DFT results

DFT (r2SCAN) predicts that Ru substituting for Fe in Ta3FeS6 (P6322) (1 in 4) (remark: doubtful) has a substitution energy of -0.81 eV.
r²SCAN+rVV10 gives Al substituting for Co in CuCoSnS4 (Imma) (1 in 4) (remark: doubtful: it includes the strain energy of another functional's geometry) a substitution energy of -1.97 eV.
DFT (PBEsol) gives Bi substituting for Mo (site 3 of 3) in Mo7CrN8 (P3m1) (1 in 14) a substitution energy of 6.83 eV.
hybrid DFT (HSE06) gives a Li dopant on a Si site in A15 Mo3Si (1 of 8 replaced) (remark: doubtful) a substitution energy of 2.20 eV.
r²SCAN+D3(BJ) predicts that a P dopant on an O site (site 3 of 3) in Te2O3F2 (P-1) (1 of 12 replaced) has a substitution energy of 4.69 eV.
r²SCAN+rVV10 predicts that an Al dopant on a Ga site in GaAg2GeTe4 (I-4) (1 of 4 replaced) (remark: doubtful: it includes the strain energy of another functional's geometry) has a substitution energy of -0.39 eV.
DFT (r2SCAN) gives Ga substituting for Al in Ru3Al2B2 (Cmmm) (1 in 10) a substitution energy of 0.94 eV.
DFT (r2SCAN) gives a N dopant on a C site in Al2Ta3C (P4_132) (1 of 4 replaced) (remark: doubtful) a substitution energy of -1.22 eV.
rVV10 predicts that a Bi dopant on a Pb site in NbTiPb2O6 (Fm-3m) (1 of 8 replaced) (remark: doubtful: it includes the strain energy of another functional's geometry) has a substitution energy of 2.11 eV.
MACE-MPA-0 (machine-learned potential) gives a Ru dopant on a Ta site in Ta2Ba3LiO9 (P-3m1) (1 of 6 replaced) a substitution energy of 6.48 eV.
DFT (LDA) predicts that Cd substituting for Sn (site 2 of 2) in FeSn2 (Fmmm) (1 in 24) (remark: doubtful: it includes the strain energy of another functional's geometry) has a substitution energy of 0.36 eV.
DFT (LDA) predicts that a Re dopant on an Al site (site 1 of 2) in Al2CaO4 (P2_1/m) (1 of 8 replaced) (remark: doubtful: it includes the strain energy of another functional's geometry) has a substitution energy of 7.46 eV.
DFT (r2SCAN) gives a S dopant on an I site in cubic LiI (1 of 27 replaced) a substitution energy of 2.09 eV.
BEEF-vdW predicts that a vanadium dopant on a Mo site in beta-MoB2 (1 of 8 replaced) (remark: doubtful: it includes the strain energy of another functional's geometry) has a substitution energy of -0.58 eV.
SG4 predicts that an Al dopant on a Ge site in ordered Sn0.25Ge0.75Te (R3m) (1 of 12 replaced) (remark: doubtful: it includes the strain energy of another functional's geometry) has a substitution energy of 0.02 eV.
PET-OMAD-S (machine-learned potential) predicts that As substituting for Se (site 1 of 2) in Hg4SSe3 (Pmm2) (1 in 12) has a substitution energy of 1.11 eV.
vdW-DF3-opt1 gives Mo substituting for Zr (8-fold site) in Zr5Si3N (P63/mcm) (1 in 20) (remark: doubtful: it includes the strain energy of another functional's geometry) a substitution energy of 0.28 eV.
optB88-vdW predicts that a Mn dopant on a Zr site (next to 2 Nb and 6 Rh) in Rh5NbZr6 (C2/m) (1 of 12 replaced) (remark: doubtful: it includes the strain energy of another functional's geometry) has a substitution energy of 1.21 eV.
PET-MAD-S 1.6 (machine-learned potential) gives a S dopant on a Te site (site 1 of 4) in ordered Hf0.5Zr0.5TaTe4 (P-3m1) (1 of 24 replaced) (remark: doubtful: it includes the strain energy of another functional's geometry) a substitution energy of -1.08 eV.
r²SCAN+rVV10 gives a Pd dopant on a B site in c-BAs (1 of 27 replaced) (remark: doubtful: it includes the strain energy of another functional's geometry) a substitution energy of 2.56 eV.
MACE-MPA-0 (machine-learned potential) gives Co substituting for Ni (site 1 of 4) in ScMn3Ni8 (P3m1) (1 in 24) a substitution energy of 0.18 eV.
DFT (r2SCAN) predicts that Fe substituting for In (site 1 of 2) in bixbyite In2O3 (Ia-3) (1 in 16) has a substitution energy of 0.96 eV.
hybrid DFT (HSE06) gives an Ir dopant on a Pt site (site 5 of 6) in Pd4Pt6Si5 (C2) (1 of 12 replaced) (remark: doubtful: it includes the strain energy of another functional's geometry) a substitution energy of -0.08 eV.
DFT (r2SCAN) predicts that an Al dopant on a Mg site in VMgO3 (Cmcm) (1 of 6 replaced) has a substitution energy of 0.65 eV.
r²SCAN+SOC predicts that a Cl dopant on a Se site in PtLa2Se (R-3m) (1 of 7 replaced) (remark: doubtful: it includes the strain energy of another functional's geometry) has a substitution energy of 0.15 eV.
vdW-DF-C09 predicts that a Ge dopant on a Pb site (site 5 of 6) in Pb6S2Se3Te (Pm) (1 of 12 replaced) (remark: doubtful: it includes the strain energy of another functional's geometry) has a substitution energy of 1.00 eV.
MACE-MPA-0 (machine-learned potential) predicts that an In dopant on a Ge site in SnMn3Ge2 (P6/mmm) (1 of 12 replaced) has a substitution energy of 1.03 eV.
r²SCAN+D3(BJ) predicts that a Sb dopant on a vanadium site in 1T-VS2 (P-3m1) (1 of 9 replaced) has a substitution energy of 2.49 eV.
LAK gives Ag substituting for Pd in BaPd2Al3 (Cmcm) (1 in 8) (remark: doubtful: it includes the strain energy of another functional's geometry) a substitution energy of 1.54 eV.
OFR2 gives a Sb dopant on a Te site (site 2 of 2) in WNbSe3Te (P3m1) (1 of 6 replaced) (remark: doubtful: it includes the strain energy of another functional's geometry) a substitution energy of 1.26 eV.
hybrid DFT (HSE06) predicts that a Se dopant on an O site (3-fold site) in Ni4MgO8 (R-3m) (1 of 16 replaced) (remark: not the ground state; doubtful: it includes the strain energy of another functional's geometry) has a substitution energy of 1.19 eV.
DFT (LDA) predicts that Al substituting for Zn in CdHgZn2S4 (P-42m) (1 in 8) has a substitution energy of 0.07 eV.